monoclinic Fe(OH)3·H2O (Pc) | r²SCAN+U+rVV10 | volume 7.4 A^3/atom